ML PbI<sub>2</sub>/Ir(110) by r2SCAN+rVV10 with HSE06 band edges (remark: the sheet didn't stay whole; this method failed a lab check: a barrier's change between two contacts, against spectra) => Φ<sub>Bn</sub> 0.301 eV
YbHg<sub>3</sub> [P6<sub>3</sub>/mmc] by r²SCAN => V<sub>zz</sub>(Hg) 10.3 ×10²¹ V/m², EFG asymmetry parameter η at the Hg site 0.25, Hg quadrupolar coupling constant C<sub>Q</sub> (absolute value) 96.6 MHz, highest zero-field quadrupole resonance frequency of the Hg nuclei 48.8 MHz
Cu<sub>3</sub>Hf<sub>3</sub>S<sub>8</sub> [R-3m] by HSE06 => size of the largest magnetic moment inside any copper atomic sphere 0.48 μB
zinc-blende Ge<sub>0.5</sub>Si<sub>0.5</sub>, Ta incorporated on the Ge sublattice (TaGe) by HSE06 (remark: further charges may be stable) => charge-state transition level (0/+1) referenced to the VBM 0.11 eV, charge-state transition level (0/+1) under the CBM 0.99 eV, charge-state transition level (-1/0) referenced to the VBM 0.51 eV, charge-state transition level (-1/0) under the CBM 0.59 eV
Ho(OH)<sub>2</sub>Cl [P2<sub>1</sub>/m], at a temperature of 300 K by r2SCAN+rVV10 => wavenumber below which modes carry 90% of the heat in a polycrystal with 100 nm grains 214 cm^-1
TiCoNiPt [Pmmm] by r²SCAN => EFG asymmetry parameter η at the Ti site 0.03
GeBi<sub>2</sub>Te<sub>4</sub>/GaS heterobilayer by HSE06 with a spin-orbit shift => calculated bandgap of GaS 3.297 eV, calculated bandgap of GeBi<sub>2</sub>Te<sub>4</sub> 0.532 eV
La<sub>4</sub>ZnN<sub>2</sub> [Cmcm] by r²SCAN => calculated energy band gap 0.00 eV